{"formula": "Cu occupying a Ni site at the coincidence-site-lattice Σ7 (321)[-111] symmetric tilt boundary in CsCl-type NiAl", "case": "substituting for Ni 0.5 Å from the boundary plane, one solute atom per 0.92 nm²", "xc": "r²SCAN", "remark": "not checked against measurements", "bulk-to-segregation-site energy difference for the solute, substitutional in bulk NiAl as reference (negative = exothermic segregation) [eV]": -0.08}